compound; symmetry; theory; remark; result
RbNa2CuO2; I4/mmm; DFT-PBEsol; without LO-TO splitting; highest phonon wavenumber at q = 0 (without LO–TO splitting) 619 1/cm
Co7Au; Fm-3m; DFT (LDA); -; enthalpy of formation 0.2 eV per atom
NiAu; P4/nmm; PBEsol+DMFT; -; "largest long-lived d-shell local moment in the paramagnetic state 0.415 μ_B; largest instantaneous d-electron local moment 1.032 μ_B; mass enhancement factor 2.735"
KRb3Pt2H4; P-4m2; DFT-PBEsol; -; enthalpy of formation -0.3 eV per atom